DFT results

1. GeHfN₈Si₂Sn₂ [Pm], biaxial ε∥ = -1.6%, (001) plane: PET-OMAD-S (machine-learned potential) strain energy 4.796 meV/atom, mean in-plane stress σ∥ (positive = tensile) -3.539 GPa
2. MoN₂Zr [P6̄m2], +3% biaxial strain in (0001), no Poisson relaxation: SevenNet-l3i5 (machine-learned potential) strain energy 42.17 meV/atom, mean in-plane stress σ∥ (positive = tensile) 18.45 GPa
3. Pt2AuAg [P2/m], +5.4% shear strain between [010] and [001]: PET-MAD-S 1.6 (machine-learned potential) strain energy 4.743 meV/atom, shearing stress 1.824 GPa
4. MoSSe, two-dimensional (2D) nanosheet, uniaxially strained in-plane by +2%, normal to a shortest lattice vector, remaining dimensions unchanged: PET-OMat-S (machine-learned potential) strain energy 3.943 meV/atom, 2D uniaxial stress σ (positive in tension) 2.079 N/m
5. InSc₂ [P6₃/mmc], -3.6% biaxial strain in (101̄0), no Poisson relaxation: PET-OMAD-S (machine-learned potential) strain energy 29.57 meV/atom, mean in-plane stress σ∥ (positive = tensile) -6.490 GPa
6. wurtzite AsB [P6₃mc], biaxial ε∥ = -1.2%, (0001) plane: r²SCAN strain energy 5.214 meV/atom, mean in-plane stress σ∥ (positive = tensile) -5.080 GPa
7. Ba2ZrTiO6 [Pmm2], -1.5% biaxial strain in the (001) plane: GGA-PBE strain energy 6.337 meV/atom, mean in-plane stress σ∥ (positive = tensile) -4.525 GPa
8. ordered MoS₁.₅Se₀.₅ [P3m1], under uniaxial strain of +3% in the [11̄00] direction, other dimensions fixed: rev-vdW-DF2 strain energy 10.23 meV/atom, axial stress under uniaxial loading (tensile positive) 5.663 GPa
9. galena (PbS), [001] axis strained uniaxially by -0.75%: PET-OMat-S (machine-learned potential) strain energy 0.604 meV/atom, axial stress under uniaxial loading (tensile positive) -0.952 GPa
10. ordered Si₀.₅Ge₀.₅ [P3m1], biaxial ε∥ = +2%, (101̄0) plane: GGA-PBE strain energy 9.015 meV/atom, mean in-plane stress σ∥ (positive = tensile) 3.164 GPa
11. BaO₆SrZr₂ [Amm2], biaxial ε∥ = -0.5%, (001) plane: rigid-ion Morse (force field) (remark: doubtful) strain energy 0.777 meV/atom, mean in-plane stress σ∥ (positive = tensile) -1.729 GPa
12. Hf₂N₅Ti₂Zr [Imm2], biaxial ε∥ = -1.6%, (100) plane: MACE-MPA-0 (machine-learned potential) strain energy 8.564 meV/atom, mean in-plane stress σ∥ (positive = tensile) -7.922 GPa
13. GeSiO4 [P21], +0.5% uniaxial strain along [100]: MACE-MPA-0+D3(BJ) (machine-learned potential) strain energy 0.054 meV/atom, axial stress under uniaxial loading (tensile positive) 0.217 GPa
14. WZ AsIn, biaxial ε∥ = +1%, (112̄0) plane: DFT-LDA strain energy 1.840 meV/atom, mean in-plane stress σ∥ (positive = tensile) 1.077 GPa
15. GaN₈Sc₅Y₂ [P4/mmm], biaxial ε∥ = +1%, (001) plane: GGA-PBEsol strain energy 2.766 meV/atom, mean in-plane stress σ∥ (positive = tensile) 3.670 GPa
16. BaO₃Re [P6₃mc], +2% biaxial strain in (0001), no Poisson relaxation: PET-OMAD-S (machine-learned potential) strain energy 4.729 meV/atom, mean in-plane stress σ∥ (positive = tensile) 2.292 GPa
17. CSi [P6̄m2], +3.6% biaxial strain in (0001), no Poisson relaxation: rev-vdW-DF2 strain energy 69.62 meV/atom, mean in-plane stress σ∥ (positive = tensile) 20.61 GPa
18. GeSi3 [Imm2], +1.5% biaxial strain in the (010) plane: Tersoff (force field) strain energy 5.860 meV/atom, mean in-plane stress σ∥ (positive = tensile) 2.970 GPa
19. Cs₂GeI₆ [Fm3̄m], [110] axis strained uniaxially by -1.2%: SevenNet-0 (machine-learned potential) strain energy 0.146 meV/atom, axial stress under uniaxial loading (tensile positive) -0.087 GPa
20. hexagonal close-packed Os, [112̄0] axis strained uniaxially by +2%: PET-OMat-S (machine-learned potential) strain energy 9.587 meV/atom, axial stress under uniaxial loading (tensile positive) 10.40 GPa
21. MgO₃Zn₂ [Cm], biaxial ε∥ = +2%, (001) plane: rigid-ion Morse (force field) strain energy 4.023 meV/atom, mean in-plane stress σ∥ (positive = tensile) 2.453 GPa
22. GeO₈Ti₃ [P3m1], +2% biaxial strain in (112̄0), no Poisson relaxation: rigid-ion Morse (force field) strain energy 11.68 meV/atom, mean in-plane stress σ∥ (positive = tensile) 3.978 GPa
23. BeGa₂O₄ [P2₁/m], biaxial ε∥ = +2.4%, (001) plane: GGA-PBE strain energy 8.504 meV/atom, mean in-plane stress σ∥ (positive = tensile) 4.805 GPa
24. ordered Zr₀.₅Ti₀.₅Sn [Pmn2₁], biaxial ε∥ = -1.5%, (010) plane: DFT-LDA strain energy 4.117 meV/atom, mean in-plane stress σ∥ (positive = tensile) -2.072 GPa
25. ordered W₀.₅Mo₀.₅Se₂, two-dimensional (2D) nanosheet, biaxial strain ε∥ = +2%: GFN1-xTB (tight binding) strain energy 8.279 meV/atom, mean in-plane 2D stress (positive = tensile) 2.013 N/m
26. Ag [R3̄m], [11̄00] axis strained uniaxially by +3%: DFT-LDA (remark: doubtful) strain energy 5.465 meV/atom
27. HfO₇V₂ [Pa3̄], +2.4% biaxial strain in (111), no Poisson relaxation: PET-OMat-S (machine-learned potential) strain energy 11.80 meV/atom, mean in-plane stress σ∥ (positive = tensile) 4.372 GPa
28. HfSe₂SnTe₂ [Pm], biaxial ε∥ = +2.4%, (100) plane: rev-vdW-DF2 (remark: doubtful) strain energy 7.505 meV/atom
29. N₂OTiZr [Cc], biaxial ε∥ = -3%, (001) plane: PET-OMAD-S+D3(BJ) (machine-learned potential) strain energy 29.55 meV/atom, mean in-plane stress σ∥ (positive = tensile) -14.59 GPa
30. C₁₂LiZn [P6/mmm], +1.6% biaxial strain in (112̄0), no Poisson relaxation: MACE-MPA-0 (machine-learned potential) (remark: doubtful: it relaxed to a cell whose proportions differ from the given one's by over 8%) strain energy 6.692 meV/atom, mean in-plane stress σ∥ (positive = tensile) 5.467 GPa
31. Sn2SiGe3 [Cm], +1% uniaxial strain along [010]: PET-OMAD-S (machine-learned potential) strain energy 0.562 meV/atom, axial stress under uniaxial loading (tensile positive) 0.694 GPa
32. N₅Sc₃Y₂ [R3̄m], [0001] axis strained uniaxially by -2%: GGA-PBEsol strain energy 5.608 meV/atom, axial stress under uniaxial loading (tensile positive) -7.005 GPa